Computed values

HfTi5Sn2O (Cm)
functional: DFT-r2SCAN
average Hf-site bond length (first coordination sphere): 2.231 Å